Calculated properties

When the reaction MoF6 → MoF5* + F* at a full inhibitor layer of pyridine (bound by pyridine → C5H4N* + ½ H2; 4.7 per nm²), less one molecule per cell, on clean (110) surface of tungsten (1.48 nm² cell, gas at 10 Pa) is calculated with transition-state theory on optB88-vdW//r2SCAN+rVV10 (remark: not checked against measurements; from a constrained structure, not a true saddle; the inhibitors move aside, over an unknown barrier; the rate leaves out the wait in a deeper state, so may be far too fast; the top may be a constrained point on the way into the layer; with estimated vibrations), the log kb (base 10, backward reaction, s⁻¹) at 400 °C is 4.2 and the decadic logarithm of the reaction probability per incident molecule at 400 °C is 0.0.
We ran r²SCAN on Lu,Ta-codoped polar orthorhombic Hf0.5Zr0.5O2 (Pca2₁) with 3.12% Lu and 3.12% Ta on the cation sites (stress-free, one quasi-random Hf15Zr15LuTaO64 cell, uniform polarization reversal with the polar and spacer layers swapping roles) (remark: the same calculation in r2SCAN+rVV10 missed its lab check; another path to the same state is lower; real films switch at far lower fields) and found that its intrinsic coercive field for forward switching, from the steepest slope of the energy path is 12.2 MV/cm and its ideal coercive field from the steepest point of the switching energy profile, backward is 12.9 MV/cm.
When the gas-phase dissociative ionization e⁻ + SiH3Me → SiH3 + CH3⁺ + 2 e⁻ is calculated with r2SCAN-D4//ωB97X-D3(BJ) (remark: not checked against measurements), the Eth (thermochemical, 0 K) is 13.60 eV.
We ran rev-vdW-DF2 with HSE06 band edges on a Li_i center in alpha-aluminum fluoride (with the pure elements as reservoirs) (remark: a lower state may be missing; not checked against measurements) and found that its midgap formation energy is -2.49 eV and its stable charge state q at midgap EF is 1 e.
When wurtzite Al0.83Sc0.17N containing 12.5 at.% gadolinium relative to total cations (stress-free, one quasi-random Al34Sc8Gd6N48 cell, uniform polarization reversal through the layered hexagonal structure) is calculated with HSE06 on r2SCAN+rVV10 geometries (remark: 4f levels left out), the theoretical VBM–CBM gap (at the transition state) is 2.69 eV.
We ran r2SCAN ΔSCF on an In atom (with a share of the trapped electrons; neighbours O at 2.07, 2.11 and 2.16 Å; nearest metal In at 2.69 Å; 4.13 Å from the defect) at interstitial H (charge -1; as a hydroxyl; nearest metals In at 2.4 Å, In at 2.4 Å, In at 2.5 Å, In at 2.9 Å and Ga at 3.0 Å) in amorphous indium gallium zinc oxide with an atomic ratio of In:Ga:Zn = 4:1:1 (remark: not checked against measurements; a learned potential made the glass; metals trap two of the electrons, and in HSE06 such forms are almost never as stable as charge +1; includes a lasting rearrangement of the glass; without the cell's charged background, about 0.2 eV higher per unit of positive charge) and found that its XPS chemical shift ΔEb of the In 3d level relative to its mean in the defect-free film is -0.05 eV.
We ran r²SCAN on an O atom (bonded to 1 In, 1 Ga and 1 Zn; 3.35 Å from the defect) at interstitial H (charge +1; as a hydroxyl; nearest metals In at 2.6 Å, Ga at 2.6 Å, In at 3.0 Å, Ga at 3.0 Å and Zn at 3.5 Å) in amorphous InGaZnO4 of low density (5.53 g/cm³) (remark: such values missed their lab check; a learned potential made the glass; includes a lasting rearrangement of the glass) and found that its ¹⁷O quadrupolar coupling constant C_Q is 3.36 MHz and its asymmetry parameter of the nuclear quadrupole interaction is 0.86.
When interstitial F at the intrinsic stacking fault on (111) in Ag (space group Fm-3m) is calculated with PBEsol on rescaled r2SCAN geometries (VASP) (remark: not checked against measurements), the segregation energy for the most stable site in the planar fault, with negative values meaning binding is -0.160 eV.
When bulk SnO2 (P42/mnm) in which Br substitutes for 2.08 mol% of the O (dopant density 1.1×10²¹ cm⁻³) (periodic array of neutral dopants, at the undoped r2SCAN lattice, site symmetry m, no spin-orbit coupling) is calculated with HSE06 on r2SCAN geometries (remark: not checked against measurements; another form is close in energy, and other methods may prefer it), the electron–dopant scattering potential (rms matrix element × cell volume) for states 0.65 Å⁻¹ apart and 1.50 eV from the band edge is 70 eV Å³.
We ran DD-PBE0 on the N_O defect in a-In-Ga-O (In/Ga = 1/1) (at an O site originally bonded to Ga at 1.83 Å, In at 2.09 Å, In at 2.10 Å) (remark: a learned potential made the glass; not checked against measurements, and a related check on crystals missed; a single hole may be bound too weakly; one site in one model; includes a lasting rearrangement of the glass) and found that its effective correlation energy U is 1.62 eV.
When an O atom (neighbours Zn at 2.06 Å (which has 4 O), Zn at 2.06 Å (4 O), In at 2.17 Å (5 O), In at 2.19 Å (5 O); 2.94 Å from the defect) at an O vacancy holding one H (charge 0; as H on metal; the missing O was bonded to 3 In and 1 Ga; nearest metals Ga at 2.2 Å, In at 2.4 Å, In at 2.5 Å, In at 2.6 Å and Zn at 3.1 Å) in amorphous indium gallium zinc oxide with an atomic ratio of In:Ga:Zn = 1:2:1 is calculated with LAK on r2SCAN geometries (remark: not checked against measurements; a learned potential made the glass; it may ionize in a larger cell; this form is never the stable one in HSE06), the contact hyperfine parameter for O-17 is -106 MHz, the smallest-magnitude principal value of the ¹⁷O hyperfine tensor is -91.0 MHz, the ¹⁷O hyperfine coupling Ayy (intermediate-magnitude principal value) is -92.0 MHz and the principal ¹⁷O hyperfine coupling constant of largest magnitude is -135 MHz.
When interstitial Ni in alpha-Al2O3 (space group R-3c) is calculated with G0W0@r2SCAN + r2SCAN relaxation energies (remark: a lower state may be missing; less sure for a partly filled d or f shell; the host's gap may be too narrow; not converged with the cell's size; not checked against measurements), the (+1/0) donor level above the valence band is 6.84 eV and the (0/-2) transition level above the valence band is 8.38 eV.
When the gas-phase dissociative ionization e⁻ + SnMe3(OPh) → SnMe2(OPh) + CH3⁺ + 2 e⁻ is calculated with PBE0-D3(BJ)//ωB97X-D3(BJ) (remark: not checked against measurements), the Eth (thermochemical, 0 K) is 12.83 eV.
We ran HSE06 on V_O near the a-HfO2/a-InGaZn4O7 interface (4.3 Å into the amorphous HfO2 from interface 1, at a site bonded to 3 Hf, Fermi level at the VBM of amorphous InGaZn4O7, against O2 molecules) (remark: one site in one model; not converged with the cell's size; a lower structure may be missing; not checked against measurements) and found that its E^f (q = +2) is -2.36 eV.
We ran r2SCAN+rVV10//rev-vdW-DF2 on the F-transfer step from adsorbed Al(CH3)F2 to the Rh(111) surface, Al(CH3)F2* → Al(CH3)F* + F* (remark: the same calculation in rev-vdW-DF2 missed its lab check; the saddle has no imaginary mode on a rigid slab; the slab's lower magnetic state isn't used) and found that its reaction barrier measured from the adsorbed reactant is 1.17 eV and its energy of the activated complex relative to the reactant in the gas phase is -0.43 eV.
When an O atom (bonded to 3 In and 1 Zn at 1.99 to 2.23 Å) in amorphous In-Ga-Zn oxide (In:Ga:Zn = 10:1:1) (defect-free, quenched sample 4) is calculated with r2SCAN with semicore states (remark: such values missed their lab check; a learned potential made the glass), the ¹⁷O quadrupolar coupling constant C_Q is -2.80 MHz.
We ran r²SCAN on a H_Ge center in zinc-blende Ge0.5Si0.5 and found that its net atomic charge of H from Bader analysis, defect charge state +1 is -0.69 e, its net atomic charge of H from Bader analysis, defect charge state 0 is -0.69 e, its net atomic charge of H from Bader analysis, defect charge state -1 is -0.65 e and its net atomic charge of H from Bader analysis, defect charge state -2 is -0.69 e.
When a surface Ru atom (bonded to H, 6 Al and 4 Ru; level with the adsorbate-free surface's top heavy atom; one of 2 alike) beside reacted HI (split into I (on Ru) and H (on Ru)) on bare RuAl(110) (coverage 1.00 per nm²) is calculated with r2SCAN on r2SCAN+rVV10 geometries (remark: other products may be lower), the atoms-in-molecules (AIM) charge on Ru in the ground state is -1.60 e and the Bader charge of Ru with the core hole (hole charge included) is -1.47 e.
When gaseous Mg(NMe2)2 (name: bis(dimethylamido)magnesium) is calculated with PBE0-D3(BJ)//ωB97X-D3(BJ) (remark: not checked against measurements), the first vertical ionization energy is 7.01 eV, the first adiabatic ionization energy is 7.01 eV, the electron affinity (adiabatic) is 0.60 eV and the vertical detachment energy (VDE) of the anion is 1.18 eV.
When an O atom (neighbours Zn at 1.92 Å (which has 4 O), Zn at 1.96 Å (4 O), Zn at 2.04 Å (5 O), In at 2.21 Å (5 O)) in amorphous In-Zn oxide (In:Zn = 1:1) (defect-free, quenched sample 4, 1 eV broadening, energy scale calibrated to ZnO's measured peak) is calculated with r2SCAN with a full core hole (remark: not checked against measurements; a learned potential made the glass), the O K-edge absorption cross section at the 1st of 3 peaks is 0.99 Mb, the peak absorption cross section at the oxygen K edge (2nd peak out of 3) is 0.86 Mb and the O K-edge XANES peak cross-section (peak 3 of 3) is 0.61 Mb.
We ran transition-state theory on RPBE//r2SCAN+rVV10 on the reaction SiH2* → SiH* + H* (decomposition of an adsorbed fragment; the group's H moves to a surface Si atom that is bonded to its site) bridging neighbouring atoms of two dimers in one row (Si and Si) on otherwise uncovered Si(001)-2×1 surface, one P atom buried just below the reacting site (2.36 nm² cell) (remark: r2SCAN+rVV10 missed its lab check on barriers) and found that its log10 of the rate constant in s⁻¹ at 400 °C is 7.3, its log10 of the rate constant in s⁻¹ at 600 °C is 8.6, its log10 of the rate constant in s⁻¹ at 800 °C is 9.4 and its log10 of the rate constant in s⁻¹ at 1000 °C is 10.0.
We ran optB88-vdW//rev-vdW-DF2 on the reaction AlH(CH3)2Cl* + NiCl* → Al(CH3)2Cl* + NiHCl* on the Al/Ni-terminated NiAl(110) surface (remark: this method puts whole depositions too far uphill) and found that its reaction energy relative to isolated adsorbed species, without coadsorbate interactions is -0.68 eV.
We ran r²SCAN on Mo on Al's site in YAl3N4 (space group Cm) (an ordered alloy, on the 2a site with 4 N neighbours at a mean 1.95 Å) (remark: this charge state isn't settled) and found that its minimum Mo–N interatomic distance in charge state 0 is 1.95 Å, its off-center distance of the Mo dopant, charge state 0 is 0.19 Å, its minimum Mo–N interatomic distance in charge state -1 is 2.01 Å and its off-center distance of the Mo dopant, charge state -1 is 0.22 Å.
When the band of the bend of OH bonded to Si (mixed with the motion of the slab's own bonds; Si-O stretch of OH bonded to Si; the higher in wavenumber of 2 such; 3 modes per cell) at the reacting site before the step O-H* + HfCl4 → O-HfCl3* + HCl on α-cristobalite SiO2(101) surface with 4.9 single silanol groups per nm² (1.6 nm² cell) is calculated with PBEsol (remark: such values missed their lab check in r2SCAN+rVV10), the intensity-weighted mean harmonic frequency is 991 1/cm.